{"formula": "decomposition of surface-bound RhCl(CO)₂ to surface-bound Rh(CO)₂ and Cl on Rh(211) with 7.5 coadsorbed CO per nm²", "case": "cell cross-section 1.07 nm^2", "xc": "r2SCAN+rVV10//rev-vdW-DF2", "remark": "the same calculation in rev-vdW-DF2 missed its lab check on clean surfaces' barriers; the slab's lower magnetic state isn't used", "E_TS − E_IS, with the adsorbed reactant as initial state [eV]": 0.63}
{"formula": "amorphous InGaZnO₄", "case": "Ga atom (bonded to 4 O; 3.79 Å from the defect) at an O vacancy with one H 4.0 Å away (charge -1; as H on metal; the missing O was bonded to 1 In, 1 Ga and 1 Zn; the metals nearest to the vacant site are Ga at 1.4 Å, In at 1.7 Å, Zn at 2.2 Å, Zn at 3.3 Å and In at 3.5 Å)", "xc": "DFT (r2SCAN)", "remark": "not checked against measurements; a learned potential made the glass; metals trap two of the electrons, and in HSE06 such forms are almost never as stable as charge +1; without the cell's charged background, about 0.2 eV higher per unit of positive charge; with the core hole its sign may differ", "initial-state ΔBE(Ga 1s) vs. the Ga mean in the defect-free film [eV]": -0.32, "initial-state ΔBE(Ga 1s) vs. the same atom without the defect [eV]": -0.29}